Simulation summary

anatase titanium dioxide, Mn substitutional on Ti (Mn_Ti), spin magnetic moments of 2 and 3 μB in charge states +1 and 0, respectively | DD-r2SCAN (remark: the same atoms are lower as another defect; the spin is unsure; may be a broken-symmetry spin state; the host itself traps this carrier about as well) | (+1/0) level relative to the valence band maximum 0.91 eV | (+1/0) level's depth below the conduction band minimum 3.06 eV